First-principles data

antipolar orthorhombic (Pbca) Hf0.5Zr0.5O2 with La on 6.25% of the cation sites and compensating vacancies on 1.56% of the O sites (clamped to the polar phase's (111) plane at 0% biaxial strain, in its own lowest orientation, one quasi-random Hf15Zr15La2O63 cell) was studied in r2SCAN+rVV10 (remark: not checked against measurements), where its energy relative to the polar Pca21 film equals -10.2 meV per formula unit.
Within DFT (LDA), perovskite SrTiO3 with 3 Ba for Sr in 4 formula units (lowest arrangement found, (111) film at 0% biaxial strain, space group Pm, pseudocubic axes a ≤ b ≤ c, single domain at 0 K and fixed strain) (remark: the same calculation in r2SCAN+rVV10 missed its lab check; for one orientation of the dopants; the cell is polar, so this may be a frozen ferroelectric's response; omits the quantum motion that keeps real SrTiO3 non-polar) is found to have a mean static permittivity of 136, a static permittivity normal to the film of 157, a static permittivity along a of 166, a static permittivity along b of 121 and a static permittivity along c of 121.
the gas-phase dissociative ionization e⁻ + HfCp2H → HfCpH + Cp⁺ + 2 e⁻ was studied in r2SCAN-D4//ωB97X-D3(BJ) (remark: not checked against measurements; a ground state's spin is unsure; a structure keeps a stray imaginary mode), where its thermochemical threshold energy at 0 K equals 13.02 eV.
NH$_2$* → NH* + H* on Ru(0001) was studied in RPBE//rev-vdW-DF2 (remark: not checked against measurements), where its reaction energy (each species adsorbed separately) equals -0.55 eV.
Within ωB97M-V/C-PCM//B3LYP-D4, the aqueous cleavage of the Si-N bond of SiF3-NHSiH3 (a cluster model of silicon nitride) by water (helped by HF) (3 further explicit waters, etchant at 1 mol/L, an alternative to the lowest path found, associative path) (remark: this method missed its lab check; rough, as a constrained structure stands in for a saddle; ωB97M-V's Si-N barriers are far below those from measured etch rates) is found to have a Gibbs energy barrier at 25 °C (largest rise from the reactants or any minimum reached first) of 70.9 kJ/mol.
Within r2SCAN+rVV10, Zn-Hf codoped zincblende GaN with 25% and 25% of the cations replaced, respectively (stress-free, one quasi-random Ga24Zn12Hf12N48 cell) is found to have an effective coordination number of Ga of 3.9, a mean bond length of Ga of 1.956 Å, an effective coordination number of Hf of 4.0, a mean bond length of Hf of 2.042 Å, an effective coordination number of Zn of 3.9 and a mean bond length of Zn of 2.038 Å.
Within B2GP-PLYP-D3(BJ)//ωB97X-D3(BJ), the electron-induced breakup of a free As(NH$_2$) molecule into atomic arsenic, the NH$_2$⁺ cation and 2 outgoing electrons (remark: not checked against measurements; a ground state's spin is unsure) is found to have a thermochemical threshold energy at 0 K of 13.66 eV.
the [MoO$_3$Cl]⁻ anion in water (tetrahedral, singlet) was studied in B3LYP-D4/C-PCM with no outer waters, where its zero-point energy equals 25.9 kJ/mol and its coordination number of Mo equals 4.
Within transition-state theory on r2SCAN+rVV10, the reaction C2H5S2* + H* → ethanedithiol at a full inhibitor layer of 1,2-ethanedithiol (bound by ethanedithiol + NH2* → C2H5S2* + NH3; 3.4 per nm²) on amorphous Si$_3$N$_4$ surface with 4.3 NH$_2$ nm⁻² and 4.3 NH nm⁻² (1.16 nm² cell) (remark: this method missed its lab check on layers' densities and losses; a lower path may exist; its edge-sharing tetrahedra may be unusually reactive; one patch of a glass that a learned potential made; the adsorbed product is no minimum; the products lie above the transition state; the reference surface relaxed to a lower form; the slab has a lower form; with estimated vibrations) is found to have a log10 of the net rate per site in s⁻¹, ignoring competing reactions (150 °C) of -23.3, a log10 of the net rate per site in s⁻¹, ignoring competing reactions (250 °C) of -15.5, a log10 of the net rate per site in s⁻¹, ignoring competing reactions (350 °C) of -10.3 and a log10 of the net rate per site in s⁻¹, ignoring competing reactions (450 °C) of -6.5.
Within ωB97M-V//PBE0-D3(BJ), the gas-phase reaction Co(MeCp)(C2H4)2 + H2 → CoH(C2H4)2 + MeCpH (remark: not checked against measurements; unsure, as CCSD(T) disagrees; a ground state's spin is unsure) is found to have a reaction enthalpy at 298 K of 135.4 kJ/mol, a Gibbs energy of reaction at 298 K and 1 bar of 103 kJ/mol, a Gibbs energy of reaction at 500 K and 1 bar of 82 kJ/mol and a Gibbs energy of reaction at 700 K and 1 bar of 61 kJ/mol.
An O atom (bonded to 3 In and 1 Ga; 3.25 Å from the defect) at interstitial H (charge -1; as H on metal; nearest metals In at 1.8 Å, In at 2.2 Å, Ga at 2.3 Å, In at 2.6 Å and Ga at 3.5 Å) in amorphous In-Ga oxide (In:Ga = 2:1) was studied in HSE06 on r2SCAN geometries (remark: such values missed their lab check; a learned potential made the glass; usually not the lowest form at this charge), where its quadrupole coupling C_Q of ¹⁷O equals -2.24 MHz.
Within RPBE//rev-vdW-DF2, Al(CH$_3$CH(CH$_2$)CH$_3$)I2 adsorbed on Al/Sc-terminated Al$_3$Sc(111) (remark: the same calculation in rev-vdW-DF2 missed its lab check; some starts fell apart, so it may be short-lived) is found to have an adsorption energy (negative if bound) of -0.97 eV and a formation energy (against Al(s), CH4(g), HI(g) and H2(g)) of 0.27 eV.
Within DFT-r2SCAN, Hf incorporated on the In sublattice complexed with interstitial F in indium gallium zinc oxide (InGaZnO$_4$) in #10 (Ga and Zn ordered in rows, charge 0, on the In site with 6 O at 2.17 to 2.23 Å) (remark: such values missed their lab check) is found to have an initial-state O 1s binding-energy shift from the perfect crystal (mean over 2 atoms 1.9 Å from the defect's centre) of -0.45 eV, an initial-state O 1s binding-energy shift from the perfect crystal (one atom 2.1 Å from the defect's centre) of -0.19 eV, an initial-state O 1s binding-energy shift from the perfect crystal (one atom 2.2 Å from the defect's centre) of 0.13 eV, an initial-state O 1s binding-energy shift from the perfect crystal (one atom 3.0 Å from the defect's centre) of -0.14 eV, an initial-state O 1s binding-energy shift from the perfect crystal (one atom 3.1 Å from the defect's centre, the lower in value of 2 sorts there) of -0.37 eV and an initial-state O 1s binding-energy shift from the perfect crystal (mean over 2 atoms 3.1 Å from the defect's centre, the higher in value of 2 sorts there) of -0.23 eV.
Al on Si's site next to C on Si's site in diamond cubic Si in Fd-3m (charge -1, C3v symmetry, local vibrational mode: the highest of 2, 2-fold degenerate) was studied in PBEsol at r2SCAN's lattice, where its harmonic wavenumber (64-site cell, one k-point) equals 633 cm-1.
Within DFT-HSE06, $\mathrm{Fe_{i}}$ migration in β-carborundum (path: the lowest for long-range travel, charge 0) (remark: not checked against measurements) is found to have a migration barrier of 2.64 eV, a migration volume (positive if pressure raises the barrier) of 5.1 Å³, a slope of the migration barrier with tensile biaxial strain in the (001) plane (minimum over orientations) of -141 meV/%, a slope of the migration barrier with tensile biaxial strain in the (001) plane (maximum over orientations) of -50 meV/%, a slope of the migration barrier with tensile strain under uniaxial stress along [110] (minimum over orientations) of -188 meV/% and a slope of the migration barrier with tensile strain under uniaxial stress along [110] (maximum over orientations) of 39 meV/%.
HCHO on the bare copper (111) surface (coverage 1.14 per nm², intact) was studied in RPBE (remark: the same calculation in r2SCAN+rVV10 missed its lab check), where its adsorption energy (negative if bound) equals 0.32 eV.
The reaction Mo(acac)3* → Mo(acac)3(g) at the added Mo atom (originally bonded to 4 Mo) on Mo(110) with an adatom (1.75 nm² cell) was studied in r2SCAN+rVV10 (remark: not checked against measurements; a state may be metastable), where its desorption energy of the etch product equals 7.63 eV.
Within DFT-HSE06, missing O atom near the interface of amorphous HfO$_2$ with amorphous InGaZnO$_4$ (0.7 Å into the amorphous HfO2 from interface 2, at a site bonded to 2 Hf + 1 Zn) (remark: one site in one model; shallow levels aren't counted; a lower structure may be missing) is found to have a stable charge across the gap of amorphous InGaZnO4 of 2 e.
A Hf atom (bonded to 4 I, and to 3 O of the surface) of intact adsorbed HfI4 on bare alpha-Al$_2$O$_3$ (0001) (coverage 0.73 per nm²) was studied in HSE06 ΔSCF on r2SCAN+rVV10 geometries (remark: its lab check passed, but had no case like this; its calibration, in a metal, may not carry over; at best metastable, as a reacted form is lower; less sure for a transition metal in a compound), where its core-level Hf 4f7/2 binding energy (from the vacuum level of the adsorbate-free surface, calibrated to one measured line) equals 22.51 eV.
Within ωB97M-V//r2SCAN+rVV10, the reaction O-H* + (O)2TiCl2* → (O)3TiCl* + HCl (later ligand exchange; following O-H* + TiCl4 → O-TiCl3* + HCl and then O-H* + O-TiCl3* → (O)2TiCl2* + HCl; the grafted Ti is bonded to two O of the surface) on hydroxylated (001) surface of anatase TiO$_2$, bearing 4.7 terminal OH groups per square nanometre (1.28 nm² cell) (remark: not checked against measurements; may be largely strain) is found to have a reaction energy (to the separated products) of 1.06 eV, a reaction energy (to the adsorbed products, before desorption) of 0.84 eV and a desorption energy of the gaseous product of 0.22 eV.
Within PBEsol ΔSCF on r2SCAN geometries, Al incorporated on the Zr sublattice complexed with the O vacancy in monoclinic zirconium oxide in #14 (charge -1, on the O site with 4 Zr at 2.15 to 2.27 Å, atom: Al with 5 O at 1.85 to 2.01 Å, part of the defect) (remark: such values missed their lab check, which had only other elements) is found to have a core-level Al 2p binding-energy shift (relative to Al on Zr's site at charge -1) of -0.25 eV.
Within transition-state theory on HSE06-D3(BJ)//r2SCAN+rVV10, MoCl5 adsorbed on a full inhibitor layer of dichlorodimethylsilane (bound by SiMe2Cl2 + H* → SiC2H6Cl* + HCl; 2.8 per nm²), less one molecule per cell, on a-SiO$_2$ with a surface OH coverage of 4.1 per nm² (1.45 nm² cell) (remark: not checked against measurements; one patch of a glass that a learned potential made; the slab has a lower form; with estimated vibrations) is found to have a Arrhenius activation energy of molecular desorption (400 °C) of 0.71 eV, a log10 of the rate constant of molecular desorption in s⁻¹ (250 °C) of 9.7, a log10 of the rate constant of molecular desorption in s⁻¹ (400 °C) of 11.3 and a log10 of the rate constant of molecular desorption in s⁻¹ (550 °C) of 12.2.
Within ωB97M-V//ωB97X-D3(BJ), the gas-phase dissociative electron attachment e⁻ + BMe2(CH2tBu) → BMe2 + CH2tBu⁻ (remark: not checked against measurements) is found to have a thermochemical threshold energy at 0 K of 4.20 eV.
Within PBE0-D3(BJ), the gas-phase reaction RhCp(CO)(NCMe) → RhCp(CO) + MeCN (NCMe: acetonitrile) (remark: not checked against measurements; a ground state's spin is unsure) is found to have a bond dissociation enthalpy at 298 K of 136.7 kJ/mol and a reaction entropy at 298 K and 1 bar of 143 J/(mol K).
Within PBE0-D3(BJ)//ωB97X-D3(BJ), the gas-phase reaction HfCp2Cl2 + HOSiH2OSiH2OH → Hf(OSiH2OSiH2OH)CpCl2 + CpH (second reactant: a molecular model of a pair of neighbouring silanols; surface modeled: silica) (remark: not checked against measurements; a proton relay through the neighboring OH wasn't searched, and can be far lower) is found to have an activation enthalpy at 298 K (from separated reactants, singlet path) of 32.9 kJ/mol.
Within DFT-PBEsol, theta-tantalum mononitride (r2SCAN structure) (remark: its Fermi surface is small, so slight doping could change this greatly) is found to have a mean Fermi velocity of 4.30 ×10⁵ m/s.
C$_2$H$_6$* dissociation to 2 CH$_3$* on the Co/Si termination of CoSi$_2$(110) was studied in harmonic transition-state theory on RPBE//rev-vdW-DF2, where its log10 of the backward rate constant in s⁻¹ (300 °C, per site at unit coverages) equals -10.3 and its log10 of the reaction probability per collision from the gas (300 °C) equals -28.0.
C_N at the 180° (10$\bar{1}$0) domain wall in wurtzite AlN (the zigzag inversion boundary IDB*, charge -1, one defect per 185 Å² of wall, wall moving held flat) was studied in PBEsol on r2SCAN+rVV10 geometries (remark: not checked against measurements), where its barrier for the same area of wall without the defect equals 5.594 eV.
Within LAK on r2SCAN geometries, an In atom (bonded to 6 O; to 5 O without the defect; 2.98 Å from the defect) at interstitial H (charge -1; as a hydroxyl; nearest metals Zn at 2.5 Å, Ga at 2.5 Å, Zn at 2.5 Å, In at 2.6 Å and In at 2.8 Å) in amorphous In-Ga-Zn-O (In:Ga:Zn = 3:1:1) (remark: such values missed their lab check, which had only other elements; a learned potential made the glass; it may ionize in a larger cell; metals trap two of the electrons, and in HSE06 such forms are almost never as stable as charge +1; includes a lasting rearrangement of the glass) is found to have a quadrupole coupling C_Q of ¹¹⁵In of -251 MHz.
Within transition-state theory on rev-vdW-DF2//r2SCAN+rVV10, the etch step *Hf + *OH + HF(g) + H2O(g) → *Hf-F + H2O(g) + H2O(g) (HF turning OH into H2O, with H2O as the proton's relay) on hydroxylated monoclinic HfO$_2$(001), with 7.6 bridging OH per nm² (1.06 nm² cell) (remark: not checked against measurements; a lower path may exist; the barrier may be largely the molecule's release from another site; the products lie above the transition state) is found to have a log10 of the rate constant of crossing the barrier in s⁻¹ (from the adsorbed state, 25 °C) of 11.7.
An O atom (bonded to 3 In and 1 Zn; 2.91 Å from the defect) at interstitial H (charge -1; as H on metal; nearest metals In at 1.8 Å, In at 2.1 Å, Zn at 2.3 Å, In at 3.2 Å and In at 3.3 Å) in amorphous In-Ga-Zn-O (In:Ga:Zn = 5:1:3) was studied in LAK on r2SCAN geometries (remark: such values missed their lab check; a learned potential made the glass; usually not the lowest form at this charge; includes a lasting rearrangement of the glass; the sign means little, as η is near 1), where its quadrupole coupling C_Q of ¹⁷O equals -1.36 MHz.
aqueous [Co(NH3)3(OH)(H2O)2]²⁺ (octahedral, singlet) was studied in ωB97M-V/SMD//B3LYP-D4 with 12 explicit outer waters, where its total intrinsic atomic orbital charge on the outer waters equals 0.26 e.